Simulation summary

When Mg2SnZnO4 in P4/mmm, #123 is calculated with RPBE, the atomic volume is 12.5 Å3/atom.
We ran DFT-PBE on Pd2TeSe3 in P21 and found that its a is 6.060 angstrom, its b-axis lattice constant is 5.863 angstrom, its unit-cell parameter c is 8.740 angstrom, its mass density is 6.177 g cm⁻³, its mean nearest-neighbor separation is 2.478 angstrom and its lattice parameter β (conventional cell) is 91.87 °.
We ran DFT-r2SCAN on the Ta2WMo2(010) surface in Fmmm, #69 (9.1-Å-thick slab) and found that its WF is 4.77 eV.
When a (010) slab of NbMn (t_film ≈ 11 Å, surface ∥ parent {110}_cubic, outermost Mn → Fe) is calculated with DFT-PBEsol, the electronic density of states near the Fermi level (within about 0.2 eV) is 1.017 states/eV per atom, the electron spin polarization in an energy window around E_F is 18.32 % and the highest spin moment of any atom is 1.386 Bohr magnetons.